Simulation summary

polar orthorhombic (Pca21) ZrO2 with Ca on 3.12% of the cation sites and Mo on 3.12% of the cation sites, stress-free, one quasi-random Zr30CaMoO64 cell by r²SCAN+rVV10 => mass density 5.948 g/cm^3, effective polar optical phonon frequency 296 cm-1
MgCp2 adsorbed on amorphous HfO2 with 6.7 OH per nm², undissociated, 0.84 molecules/nm² by r²SCAN+rVV10 (remark: not checked against measurements; partly dissociated, with a bond stretched by over 18%; one small patch, and a learned potential made the glass) => electronic adsorption energy ΔE_ads, exothermic negative -1.66 eV
H-containing amorphous SiOCN (11 at.% H, simulated as Si40O40N18C10H14), reaction Si-N + H2 → Si-H + H-N of one molecule with one Si-N bond, one scissile bond (1.73 Å, chosen for a low TS), attacked Si center bonded to 2 O, 1 N and 1 C, leaving-group N to 3 Si at 107° and 135° to the scissile bond by r²SCAN+rVV10 (remark: the glass is a bond-switching model; the highest of 2 saddles; the attacked bond doesn't fully break) => change in zero-point energy from the isolated gas molecule and empty glass to the transition state 0.21 eV
CaTiO3 in the perovskite structure with 1 Al and 1 F substituting for Ti and O, respectively, per 8 f.u., lowest-energy configuration found, zero stress, space group P1, pseudocubic axes a ≤ b ≤ c, single-domain response at 0 K and constant strain by DFT-LDA (remark: the same calculation in r2SCAN+rVV10 missed its lab check; the cell is polar, so this may be a frozen ferroelectric's response; r2SCAN+rVV10 overestimates undoped CaTiO3's permittivity) => avg. static dielectric constant κ 107, static εr (E ∥ a) 79.8, zero-frequency dielectric constant for E ∥ b 105, static k value in the c direction 136
tetragonal TaAs (I41md, #109), freestanding (112) thin film (t = 0.45 nm), 4 atomic layers thick, inequivalent surfaces, Ta termination on top, current in the [11-1] direction at 300 K by RPBE on rescaled r²SCAN geometries (remark: not checked against measurements; gapped, so only thermal carriers conduct and the value is very unsure) => width-normalized ballistic conductance 0.138 G₀/nm, G_ballistic/A 0.0235 ×10¹⁵ S/m², per-area ballistic conductance ratio (G/A)/(G/A)_bulk 0.942, relative conductivity σ/σ_bulk (constant-τ approximation, same τ for both) 0.572
decomposition of chemisorbed or physisorbed AlHF2 to surface-bound AlF2 and H on Al/Ir-terminated IrAl(110) by harmonic transition-state theory on rev-vdW-DF2 (remark: this method missed its lab check on barriers) => log10 of the reverse rate coefficient in s⁻¹ per surface site at 300 °C, for unit coverages of the reacting species 11.5, log10 of the reaction probability per incident gas molecule at 300 °C 0.0
the aqueous cleavage of the Al-O bond of Al(OH)2(H2O)-OSi(OH)3 (a cluster model of a silicate of Al) by HF2⁻, 3 further explicit waters, etchant at 1 mol/L, a path on which the metal first binds the new group by B3LYP-D4/C-PCM (remark: this method missed its lab check; the metal has fewer neighbors than in many solids, so may react far more easily than its film; the metal may hold too few waters; ωB97M-V's barriers on metals are below measured ones; forms with a further bridge, which can be much lower, were left out) => G(top) − G(bottom) at 25 °C for the two points that set the ωB97M-V barrier 57.7 kJ/mol
the reaction Ti(NH3)Br3* → Ti(HBr)(NH2)Br2* on N/Ti-terminated TiN(100) by harmonic transition-state theory on rev-vdW-DF2 (remark: this method missed its lab check on barriers; further bonds break past the saddle) => log10 k_fwd (s⁻¹) at 200 °C -4.8, log10 k_fwd (s⁻¹) at 300 °C -1.7, log10 k_fwd (s⁻¹) at 400 °C 0.5, 300 °C reverse rate constant, log10(k/s⁻¹) 8.0
pseudomorphic Cu on Pt(110) by r²SCAN+rVV10 => biaxial coherency strain relative to the film's own unstrained face-centered cubic (110) plane (positive in tension) 10.2 %
amorphous oxide of In and Zn in the atomic ratio 1:5, O atom (bonded to 1 In and 3 Zn at 1.99 to 2.12 Å), melt-quench model no. 1, without defects by r2SCAN meta-GGA (remark: such values missed their lab check; a learned potential made the glass) => nuclear quadrupole coupling constant C_Q of ¹⁷O -3.68 MHz, EFG asymmetry parameter η 0.73
α-quartz SiO2, native oxygen interstitial paired with germanium substituting for silicon, charge +1, spin 1/2, about C1 symmetry, nucleus: O with 1 Si at 1.64 Å and 1 Ge at 1.70 Å, 2.63 Å from the atom with the most spin by r²SCAN on HSE06 geometries => eQV_zz/h at the ¹⁷O nucleus -6.91 MHz, net unpaired spin inside the atomic Voronoi polyhedron 0.034 electrons
gas-phase ion-pair formation e⁻ + InH3(py) → InH2(py)⁺ + H⁻ + e⁻, py: pyridine by CCSD(T)//ωB97X-D3(BJ) (remark: not checked against measurements) => thermodynamic threshold energy at 0 K 7.63 eV
nitrided SiO2 on (001) silicon, N atom (bonded to 3 Si at 1.73 to 1.76 Å; 3.7 Å from the defect's centre; 0.3 Å into the amorphous SiO2 from the interface) at a regular Si-Si bond with added 2 F (charge 0; 1.3 Å into the Si from the interface) in a stack by PBEsol ΔSCF on HSE06 geometries (remark: atoms' shifts narrowly missed their lab check; one small model of the interface) => N 1s binding energy shift with respect to the same atom without the defect 0.14 eV, initial-state contribution to the N 1s core-level shift relative to the same atom without the defect -0.01 eV, final-state (screening) contribution to the N 1s binding energy shift relative to the same atom in the defect-free structure 0.15 eV
Si(100)(2×1) with two H atoms per dimer (one on each Si), etch step (*Si)2(*SiH)SiF + HF(g) → (*Si)2SiF2 + *SiH2 (HF breaking the Si-Si dimer bond; biaxially strained by +2%), in-plane cell area of 1.23 nm² by r²SCAN+rVV10 => Si-F distance at the transition state (a bond that the reaction forms) 2.02 Å, Si-H distance at the transition state (a bond that the reaction forms) 2.03 Å, fluorine–hydrogen separation in the transition state for the bond that breaks 1.02 angstrom, TS bond distance of the Si–Si bond cleaved in the reaction 2.95 angstrom, lower limit for the imaginary reaction-coordinate frequency of the activated complex 351 cm-1
bulk solid phase of GaF3 (R-3c), etch reaction GaF3(s) + 3 Hacac(g) → Ga(acac)3(g) + 3 HF(g) by r²SCAN+rVV10 => overall reaction energy, normalized per atom removed 1.65 eV
gaseous P(NH2)3, name: triaminophosphine by ωB97M-V without VV10//ωB97X-D3(BJ) => magnitude of the dipole moment 1.30 D
2H-WS2 (P63/mmc), Ge on W's site by DD-RSH-CAM => (0/−) acceptor level above the valence band 0.30 eV, (0/−) acceptor level below the conduction band 1.32 eV, (−/2−) double acceptor level above the valence band 0.92 eV, (−/2−) double acceptor level below the conduction band 0.70 eV
Al_N in the TiN(111)–m-HfO2(001)–TiN(111) capacitor stack, interface 1, first electrode layer from the oxide, 6 titanium neighbours, N = 6.3×10¹³ cm⁻² by r2SCAN meta-GGA (remark: one site in one model; the defect moves or rebonds away from this site) => shortest bond length of the Al atom, to N 2 angstrom, net atomic charge of Al from Bader analysis 0.59 e
gas-phase reaction Ni(CO)2(PF3)⁻ → Ni(CO)(PF3)⁻ + CO by ωB97M-V//ωB97X-D3(BJ) (remark: not checked against measurements; the double hybrid and the other functionals disagree) => dissociation energy D_0 1.95 eV
the 180° domain wall on (10-10) in wurtzite Zn0.750Ca0.250O, the zigzag inversion boundary IDB*, one random arrangement of 216 sites by PBEsol on r²SCAN+rVV10 geometries (remark: not checked against measurements) => DW energy 93 mJ/m², mean energy barrier for one-step propagation of a planar domain wall 158 mJ/m²
amorphous oxide of In and Zn in the atomic ratio 1:1, Zn atom (bonded to 4 O at 1.94 to 2.00 Å), melt-quench model no. 2, without defects by LAK on r²SCAN geometries (remark: such values missed their lab check; a learned potential made the glass; the sign means little, as η is near 1) => nuclear quadrupole coupling constant C_Q of ⁶⁷Zn -16.3 MHz
single W adatom on the Mo_0.75Al_0.25 top layer of Mo(110) by transition-state theory on RPBE with r²SCAN+rVV10's prefactor (remark: not checked against measurements; the added element's arrangement is assumed) => single-path hopping rate in the most favorable direction at 25 °C 2.6e-14 s⁻¹, single-path hopping rate in the most favorable direction at 100 °C 4.1e-09 s⁻¹, single-path hopping rate in the most favorable direction at 250 °C 0.0034 s⁻¹, single-path hopping rate in the most favorable direction at 400 °C 6.5 s⁻¹
wurtzite AlN with La on 33.3% of the cation sites, (0001) film at +3% biaxial strain, one quasi-random Al32La16N48 cell by DFT-LDA (remark: the same calculation in r2SCAN+rVV10 missed its lab check) => electromechanical coupling factor kt² 6.7 %
the reactant complex of the gas-phase protolysis Ir(EtCp)(cod) + CH3OH → Ir(CH3O)(cod) + EtCpH, singlet; EtCpH: 1-ethylcyclopentadiene, cod: 1,5-cyclooctadiene by r²SCAN-D4//ωB97X-D3(BJ) (remark: not checked against measurements) => enthalpy at 298 K with respect to the infinitely separated reactants -26.6 kJ/mol
gas-phase oxygen atom transfer reaction RuO4 + CO → RuO3 + CO2 by ωB97X-D3(BJ) => ΔrS(298 K, 1 bar) 15.9 J/(mol K), ΔZPVE from reactants to products 4.4 kJ/mol
single Re adatom at an A-type step on Re(0001) by r²SCAN+rVV10 (remark: this method missed its lab check on barriers) => upper-terrace surface diffusion activation energy, hop mechanism 0.630 eV, diffusion barrier for hopping along the lower step edge 1.077 eV, Ea for step descent by hopping (initial state at the upper step edge) 1.439 eV, Schwoebel barrier for hopping over the step edge (descent saddle less terrace saddle) 0.764 eV, push-out barrier for step descent, from the upper edge 0.774 eV, EES (exchange), descent saddle relative to terrace saddle 0.099 eV
tetragonal YPd5Al2 (I4/mmm, #139), crystal structure from r2SCAN by HSE06 hybrid DFT => mean Fermi velocity vF 8.26 ×10⁵ m/s
a-InGaZnO (In:Ga:Zn = 4:2:3), O atom (bonded to 2 In and 2 Zn; 3.37 Å from the defect) at interstitial H (charge -1; as a hydroxyl; nearest metals Zn at 2.3 Å, Zn at 2.5 Å, Zn at 2.7 Å, In at 2.7 Å and In at 2.8 Å) by LAK on r²SCAN geometries (remark: such values missed their lab check; a learned potential made the glass; it may ionize in a larger cell; metals trap two of the electrons, and in HSE06 such forms are almost never as stable as charge +1) => nuclear quadrupole coupling constant C_Q of ¹⁷O 2.70 MHz
3C-SiC (F-43m, #216), molybdenum substituting for carbon, charge state +2, off-center Mo, free-carrier scattering neglected, defect concentration 1×10²⁰ cm⁻³ by r²SCAN + T-matrix and Boltzmann transport (remark: this method missed its lab check on dopants that give free carriers; the defect's scattering is probably a little low; may not be converged in the phonon mesh) => lattice thermal conductivity κL at room temperature including only the force-constant perturbation of the defect 216 W m-1 K-1
the reaction CH3F* → CH3* + F* on W(110) by RPBE//rev-vdW-DF2 => reaction barrier measured from the adsorbed reactant 0.87 eV, ETS relative to the gas-phase reactant 0.96 eV
polar orthorhombic Hf0.5Zr0.5O2 with Ge substituting for 6.25% of the cations, (001) film, 0% biaxial strain, Hf15Zr15Ge2O64 SQS cell, homogeneous polarization switching via Pbcm with O crossing the cation planes by r²SCAN+rVV10 (remark: this method missed its lab check; real films switch at far lower fields) => Ec,int from the path's maximum slope, forward direction 18.6 MV/cm, intrinsic switching field from the maximum slope of the energy path, backward 18.5 MV/cm
tetragonal perovskite PbTiO3, nitrogen substituting for oxygen, Wyckoff 2c, CN = 2 (Ti), d_avg = 1.97 Å by DD-RSH-CAM (remark: this method missed its lab check) => highest stable defect charge state 3 e, minimum stable charge state -1 e